{"compound": "BaBO3", "space_group": "P1", "method": "DFT-r2SCAN", "lattice constant a [Å]": 3.915, "lattice constant b [Å]": 5.409, "lattice constant c [Å]": 8.013, "density [g/cm³]": 4.142, "mean distance to the nearest neighbour [Å]": 1.624, "shortest distance from B to its first shell of neighbours [Å]": 1.326}
{"compound": "SnGeO4", "space_group": "I-4m2", "system": "pressurized to 10 GPa", "method": "DFT-r2SCAN", "lattice constant a [Å]": 3.810, "lattice constant c [Å]": 9.472, "density [g/cm³]": 6.168, "mean distance to the nearest neighbour [Å]": 1.893, "shortest distance from O to its first shell of neighbours [Å]": 1.843, "longest distance from O to its first shell of neighbours [Å]": 2.076}
{"compound": "Mn2B", "space_group": "I4/mcm", "lab value": "a = 5.149, c = 4.209 Å (tetragonal), density = 7.2 g/cm³ (CuAl2 type, directly measured, not X-ray, direct density measurement)", "method": "DFT-r2SCAN", "lattice constant a [Å]": 5.020, "lattice constant c [Å]": 4.072, "density [g/cm³]": 7.811, "mean distance to the nearest neighbour [Å]": 2.110, "mean distance from B to its 10 nearest neighbours [Å]": 2.125}
{"compound": "InGa2Al2Sb5", "space_group": "R3m", "method": "DFT-r2SCAN", "lattice constant a [Å]": 4.408, "lattice constant c [Å]": 54.05, "density [g/cm³]": 5.022, "mean distance to the nearest neighbour [Å]": 2.677}
{"compound": "In4AlAs5", "space_group": "R3m", "method": "DFT-r2SCAN", "lattice constant a [Å]": 4.258, "lattice constant c [Å]": 52.18, "density [g/cm³]": 5.234, "mean distance to the nearest neighbour [Å]": 2.583}
{"compound": "AgTaCl6", "space_group": "R-3", "system": "under biaxial strain of -0.75% in the (0001) plane", "method": "DFT-HSE06", "lattice constant a [Å]": 6.454, "lattice constant c [Å]": 17.67, "density [g/cm³]": 3.919, "mean distance to the nearest neighbour [Å]": 2.409, "shortest distance from Cl to its first shell of neighbours [Å]": 2.354, "longest distance from Cl to its first shell of neighbours [Å]": 2.354}
{"compound": "RbNaS", "space_group": "P4/nmm", "lab value": "a = 4.711, c = 7.56 Å (anti-PbFCl)", "method": "DFT-r2SCAN", "lattice constant a [Å]": 4.697, "lattice constant c [Å]": 7.560, "density [g/cm³]": 2.798, "mean distance to the nearest neighbour [Å]": 2.996, "mean distance from Rb to its 9 nearest neighbours [Å]": 3.502}
{"compound": "Ta5V", "space_group": "Cmmm", "system": "under biaxial strain of +2.25% in the (010) plane", "method": "DFT-r2SCAN", "lattice constant a [Å]": 4.728, "lattice constant b [Å]": 13.43, "lattice constant c [Å]": 3.332, "density [g/cm³]": 15.00, "mean distance to the nearest neighbour [Å]": 2.752, "shortest distance from Ta to its first shell of neighbours [Å]": 2.706}
{"compound": "CdZn4Se4Te", "space_group": "R3m", "system": "under biaxial strain of -1.6% in the (11-20) plane", "method": "DFT-r2SCAN", "lattice constant a [Å]": 4.078, "lattice constant c [Å]": 50.30, "density [g/cm³]": 5.540, "mean distance to the nearest neighbour [Å]": 2.474, "shortest distance from Te to its first shell of neighbours [Å]": 2.603, "longest distance from Te to its first shell of neighbours [Å]": 2.724}
{"compound": "CaWO4", "space_group": "P2/c", "system": "under biaxial strain of -1.6% in the (100) plane", "lab value": "unstrained CaWO4 (scheelite, I41/a): density = 6.1 g/cm³ (specific gravity)", "method": "DFT-r2SCAN", "lattice constant a [Å]": 5.223, "lattice constant b [Å]": 5.623, "lattice constant c [Å]": 5.106, "density [g/cm³]": 6.396, "mean distance to the nearest neighbour [Å]": 1.904, "shortest distance from O to its first shell of neighbours [Å]": 1.777}
{"compound": "Cd6Zn2SSe7", "space_group": "P3m1", "system": "under biaxial strain of +1.5% in the (0001) plane", "method": "DFT-HSE06", "lattice constant a [Å]": 4.301, "lattice constant c [Å]": 27.53, "density [g/cm³]": 5.233, "mean distance to the nearest neighbour [Å]": 2.580, "shortest distance from Cd to its first shell of neighbours [Å]": 2.549, "longest distance from Cd to its first shell of neighbours [Å]": 2.670}
{"compound": "TiMnCoSn", "space_group": "F-43m", "method": "DFT-r2SCAN", "lattice constant a [Å]": 6.023, "density [g/cm³]": 8.525, "mean distance to the nearest neighbour [Å]": 2.608}
{"compound": "YAgO2", "space_group": "P63/mmc", "system": "pressurized to 8 GPa", "method": "DFT-r2SCAN", "lattice constant a [Å]": 3.414, "lattice constant c [Å]": 12.28, "density [g/cm³]": 6.130, "mean distance to the nearest neighbour [Å]": 2.075, "shortest distance from Y to its first shell of neighbours [Å]": 2.232, "longest distance from Y to its first shell of neighbours [Å]": 2.232}
{"compound": "GeNb2SiSb2", "space_group": "P-4m2", "method": "DFT-r2SCAN", "lattice constant a [Å]": 3.692, "lattice constant c [Å]": 8.228, "density [g/cm³]": 7.849, "mean distance to the nearest neighbour [Å]": 2.730}
{"compound": "cotunnite HfO2", "system": "uniaxially strained by -1% along [010]", "lab value": "unstrained HfO2 (phase not stated): density = 10.1 g/cm³", "method": "DFT-r2SCAN", "lattice constant a [Å]": 5.555, "lattice constant b [Å]": 3.284, "lattice constant c [Å]": 6.484, "density [g/cm³]": 11.82, "mean distance to the nearest neighbour [Å]": 2.137, "shortest distance from Hf to its first shell of neighbours [Å]": 2.121}
{"compound": "HfTiWC2", "space_group": "R3m", "method": "DFT-r2SCAN", "lattice constant a [Å]": 3.122, "lattice constant c [Å]": 22.25, "density [g/cm³]": 11.52, "mean distance to the nearest neighbour [Å]": 2.171}